Calculated properties

With DFT-r2SCAN, we obtain for a Zn atom (bonded to 5 O; to 4 O without the defect; 2.65 Å from the defect) at interstitial H (charge -1; as a hydroxyl; nearest metals Ga at 2.6 Å, Zn at 2.6 Å, Zn at 2.7 Å, In at 3.0 Å and Ga at 3.2 Å) in amorphous InGaZnO4 (a-InGaZnO4) (remark: such values missed their lab check; a learned potential made the glass; it may ionize in a larger cell; metals trap two of the electrons, and in HSE06 such forms are almost never as stable as charge +1; includes a lasting rearrangement of the glass) a C_Q(⁶⁷Zn) of 28.8 MHz and an electric field gradient asymmetry parameter of 0.41.